DFT results

Within ωB97X-D3(BJ), gaseous GaBrI⁻ (singlet, anion of: bromoiodogallium) is found to have a Ga-Br distance of 2.513 Å, a Ga-I distance of 2.737 Å and a Br-Ga-I angle of 99 degrees.
gaseous GaBr3(NCMe) (name: (acetonitrile)tribromogallium) was studied in ωB97X-D3(BJ), where its Ga-Br distance (center to ligand) equals 2.287 Å, its Ga-N distance equals 2.075 Å, its Br-Ga-Br angle equals 117 degrees, its smallest Br-Ga-N angle equals 100 degrees and its largest Br-Ga-N angle equals 101 degrees.